DFT results

* Ni [Fm-3m], N migration by the interstitial mechanism, path: the lowest for long-range travel: RPBE (remark: this method missed its lab check) lowest principal value of the saddle's elastic dipole less the ground state's orientation average (positive if it expands the crystal) -5.0 eV, middle principal value of the saddle's elastic dipole less the ground state's orientation average (positive if it expands the crystal) 6.1 eV, highest principal value of the saddle's elastic dipole less the ground state's orientation average (positive if it expands the crystal) 6.1 eV
* V_Mo in a-Mo2C, mean over sites: PBEsol on r2SCAN geometries (remark: not checked against measurements; a learned potential made the glass; sites were chosen for an easy hop of the host's atom) formation energy (against bulk Mo) 2.34 eV
* Ti(CH3CH(CH3)OH)(CH3CH(CH3)O)(NH) adsorbed on N/Ti-terminated TiN(100): rev-vdW-DF2 (remark: some starts fell apart, so it may be short-lived) shortest bond from adsorbate Ti to surface N 1.94 Å, shortest bond from adsorbate Ti to surface Ti 2.79 Å, shortest bond from adsorbate O to surface Ti 2.17 Å, shortest bond from adsorbate N to surface Ti 2.07 Å, longest C-C bond length within the adsorbate 1.52 Å, longest Ti-O bond length within the adsorbate 2.19 Å
* tungstenite (WS2) [P6_3/mmc], Cl_S-V_S complex, 2H polytype, at the measured lattice, charge -1, atom: S with 3 W at 2.40 to 2.46 Å and 1 Cl at 3.10 Å, 3.1 Å from the defect: HSE06 ΔSCF on r2SCAN geometries (remark: such values missed their lab check, which had only other elements) core-level S 2p binding-energy shift (relative to the perfect crystal) -0.68 eV
* monoclinic ZrO2 [P2_1/c], Ge_Zr, in its lowest form at each charge: HSE (remark: not checked against measurements) change in formation energy at a hydrostatic volume change of -1.5% (charge -2, Fermi level at the valence band top) 190 meV, change in formation energy at a hydrostatic volume change of +1.5% (charge -2, Fermi level at the valence band top) -157 meV, change in formation energy at -2% biaxial strain in the (001) plane (charge -2, Fermi level at the valence band top) 396 meV, change in formation energy at +2% biaxial strain in the (001) plane (charge -2, Fermi level at the valence band top) -373 meV, change in formation energy at -1% strain under uniaxial stress along [100] (charge -2, Fermi level at the valence band top) 131 meV, change in formation energy at +1% strain under uniaxial stress along [100] (charge -2, Fermi level at the valence band top) -132 meV
* MoP [P-6m2]: PBEsol on rescaled r2SCAN geometries (remark: not checked against measurements) bulk ballistic conductance per area at 300 K (along [1-100]) 0.620 ×10¹⁵ S/m²
* Ir(111)-(2×2)-O (θ = 1/4, fcc sites), C atom (bonded to 2 H and 2 C; one of 2 alike) of intact adsorbed (1,3-cyclohexadiene)(methylcyclopentadienyl)iridium, coverage 0.98 per nm²: r2SCAN ΔSCF on r2SCAN+rVV10 geometries (remark: its lab check passed, but had no case like this; the hole is probably overscreened in this small cell) core-level C 1s binding energy (from the Fermi level, calibrated to one measured line) 284.44 eV
* Sr in place of Hf at the 180° domain wall on (010) in polar orthorhombic (Pca21) Hf0.5Zr0.5O2, with the tetragonal pattern kept and the polar layers in register, cations ordered in planes that alternate along c, charge -2, defect at (0, 0, 0) of the non-polar parent's cell, one defect per 53 Å² of wall: r2SCAN+rVV10 (remark: not checked against measurements; the wall slides freely from some places; the wall is held partway through a step, so it depends on the defects' spacing; uncorrected for its images' field, which can attract the wall) binding energy to the wall (positive if they attract) 0.202 eV
* ordered Ga0.125Al0.875N [Cm], Si_N, an ordered alloy, on the 2a site with 3 Al + 1 Ga neighbours at a mean 1.91 Å: HSE (remark: this charge state isn't settled) distance from the Si atom to its nearest neighbour, Ga (charge 0) 2.21 Å, displacement of the Si atom from the lattice site (charge 0) 0.09 Å, distance from the Si atom to its nearest neighbour, Ga (charge -1) 2.19 Å, displacement of the Si atom from the lattice site (charge -1) 0.03 Å
* Os(0001)/Ru(0001) heterojunction (both hcp), listed from the bottom up, strained by up to 0.6%, close-packed rows parallel: PBEsol + Landauer transport (remark: the same calculation in r2SCAN missed its lab check; an idealized interface) specific resistance 0.0742 fΩ m², mean electron reflection probability (incident from the lower Os) 3.97 %, mean electron reflection probability (incident from the upper Ru) 16.4 %, Landauer conductance per area 1.375 ×10¹⁵ S/m²
* amorphous gallium zinc oxide with an atomic Ga:Zn ratio of 1:1, O atom (bonded to 2 Ga and 2 Zn at 1.92 to 2.21 Å), defect-free, quenched sample 1: LAK on r2SCAN geometries (remark: such values missed their lab check; a learned potential made the glass) quadrupole coupling C_Q of ¹⁷O -2.57 MHz
* the gas-phase dissociative electron attachment e⁻ + NHMe → CH3 + NH⁻, parent molecule: methylaminyl radical: B2GP-PLYP-D3(BJ)//ωB97X-D3(BJ) (remark: not checked against measurements) thermochemical threshold energy at 0 K 2.98 eV
* amorphous In-Ga-Zn oxide (In:Ga:Zn = 5:1:6), Zn atom (neighbours O at 1.87, 1.91, 1.94 and 2.07 Å; H at 1.76 Å; nearest metal Zn at 2.79 Å; 1.76 Å from the defect) at interstitial H (charge 0; as H on metal; nearest metals Zn at 1.6 Å, Zn at 1.8 Å, Zn at 2.4 Å, Zn at 3.2 Å and Zn at 3.3 Å): HSE06 on r2SCAN geometries (remark: a learned potential made the glass; the structure isn't a minimum in HSE06; the isotropic part lacks core polarization; this form is never the stable one in HSE06) isotropic ⁶⁷Zn hyperfine coupling -73.0 MHz, principal ⁶⁷Zn hyperfine value (smallest in size) -48.3 MHz, principal ⁶⁷Zn hyperfine value (middle in size) -72.5 MHz, principal ⁶⁷Zn hyperfine value (largest in size) -98.2 MHz
* gaseous RuH(OSi(NH2)3)(C2H5)Cp(CO): ωB97X-D3(BJ) (remark: a species has a lower, rearranged form) dipole moment 3.87 D
* cubic Sc2O3 [Ia-3], Cl_i: DD-RSH-CAM (remark: a lower state may be missing; a charge may not be stable; the host's gap may be too wide; this method missed its lab check) transition level above valence band (+1/0) 2.68 eV, transition level below conduction band (+1/0) 4.60 eV, transition level above valence band (0/-1) 2.71 eV, transition level below conduction band (0/-1) 4.57 eV
* wurtzite GaN [P6_3mc], S_N-H_i complex, charge 0, Cs symmetry, atom: the defect's H, with 3 Ga as neighbours: r²SCAN on-site force constant (stiffest axis, with all other atoms held) 13.0 eV/Å², on-site force constant (middle axis, with all other atoms held) 6.63 eV/Å², on-site force constant (softest axis, with all other atoms held) 5.24 eV/Å², harmonic zero-point energy with H less that with D 79 meV
* Ni(iPr-dad)2 adsorbed on Si-terminated NiSi2(111), iPr-dad: 1,4-diisopropyl-1,4-diazabutadiene: detailed balance with unit sticking on optB88-vdW//rev-vdW-DF2 (remark: the same calculation in rev-vdW-DF2 missed its lab check on binding energies) log10 of the desorption rate constant in s⁻¹ (200 °C) 3.6, log10 of the desorption rate constant in s⁻¹ (300 °C) 6.2, log10 of the desorption rate constant in s⁻¹ (400 °C) 8.0
* second intermediate in the aqueous cleavage of the Si-N bond of Si(SiH3)(NH2)2-NHSiH3 (a cluster model of silicon-rich nitride) by HF, 3 further explicit waters, etchant at 1 mol/L, associative path; at this point: adduct: B3LYP-D4/C-PCM Si-N distance (bond to the leaving group) 1.717 Å, Si-F distance (new bond) 1.738 Å, angle between the new bond and the bond to the leaving group 91 degrees
* cubic SrTiO3, C_Sr: r²SCAN distance from the C atom to its nearest neighbour, O (charge +2) 1.28 Å, displacement of the C atom from the lattice site (charge +2) 1.68 Å, distance from the C atom to its nearest neighbour, O (charge 0) 1.36 Å, displacement of the C atom from the lattice site (charge 0) 1.11 Å
* elementary step AlH3I* + * → AlH3* + I* on Al3Ti(110) with Al termination: optB88-vdW//rev-vdW-DF2 (remark: the same calculation in rev-vdW-DF2 missed its lab check) activation barrier from the adsorbed reactant 0.26 eV
* a-InGaZnO (In:Ga:Zn = 1:1:4), In atom (bonded to 5 O at 2.06 to 2.29 Å), defect-free, quenched sample 1: LAK on r2SCAN geometries (remark: such values missed their lab check, which had only other elements; a learned potential made the glass) quadrupole coupling C_Q of ¹¹⁵In -206 MHz
* SiH2CH2⁺ formation from gas-phase CH2SiH3 (e⁻ + CH2SiH3 → SiH2CH2⁺ + H + 2e⁻), parent molecule: silylmethyl radical: ωB97M-V//ωB97X-D3(BJ) (remark: not checked against measurements) thermochemical threshold energy at 0 K 10.99 eV
* Sc substituting for Al at the coincidence interface of Al3Sc(111) with Ta-terminated WC-type TaN(0001), one antisite atom per 0.87 nm², matched at 1:4 surface cells, rotated by 0°, TaN strained by -1.6% and -1.6%: GGA-PBEsol (remark: not checked against measurements; an idealized interface, with no sites tried inside the TaN) segregation energy from a substitutional site in bulk Al3Sc (negative if bound) (most stable site) 0.12 eV
* fcc Rh(111) / 7 atomic planes of Ta-terminated rock-salt TaN(111) / fcc Cu(111) junction, listed from the bottom up, matched at 12:9:13 surface cells, strained by up to 1.2%, each crystal's close-packed rows turned from the last one's by 30° then 14°: r2SCAN + Landauer transport (remark: this method missed its lab check on sharp joins of pure metals; an idealized interface; a layer is distorted or partly rebuilt; it has moments that may be an artifact; a lower structure may exist) specific resistance 2.49 fΩ m², mean electron reflection probability (incident from the lower Rh) 85.9 %, mean electron reflection probability (incident from the upper Cu) 71.6 %, Landauer conductance per area 0.3163 ×10¹⁵ S/m²